First-principles data

WSiGe (Amm2) was studied in PBEsol, where its volume equals 14.4 Å³ per atom. TaMo3Se8 (Pmm2, No. 25) was studied in GFN1-xTB (tight binding), where its density of states within about 0.4 eV of the Fermi level equals 0.390 states/eV per atom, its shear modulus (Hill average) equals 23.36 GPa, its Young's modulus (Hill average) equals 60.38 GPa, its highest zone-centre vibration of the computed cell equals 289.0 cm⁻¹ and its Poisson's ratio (Hill average) equals 0.292. alpha-bismuth trioxide (P21/c, No. 14) was studied in HSE06, where its calculated band gap equals 3.18 eV. Experiment gives it a band gap of 2.8 eV (α, monoclinic). Within HISS, Y2PtTe(10-10) (R-3m, No. 166) (t_film = 10.6 Å) is found to have a density of states within about 0.2 eV of the Fermi level of 0.428 states/eV per atom. Within GAM, MnCo2Pd3Ni9 (Cm, No. 8) is found to have a density of states within about 0.4 eV of the Fermi level of 1.267 states/eV per atom, a spin polarisation near the Fermi level of -71.58 % and a largest spin moment on one atom of 3.468 μB. Within r²SCAN+SOC, ScNi2Al2 (P4/nmm) is found to have a density of states within about 0.4 eV of the Fermi level of 0.627 states/eV per atom. Within PBEsol, the point defect Ag_Cd in CdInSbS (R3m, No. 160) (1 of 7 replaced) (remark: doubtful) is found to have a substitution energy of 0.74 eV. Sr3Cu2Ge3(110) (Cmcm, No. 63) (t_film = 7.9 Å) was studied in r2SCAN, where its mean distance to the nearest neighbour equals 2.637 Å, its distance between the film's outermost nuclei equals 6.359 Å and its shortest distance between two atoms equals 2.340 Å.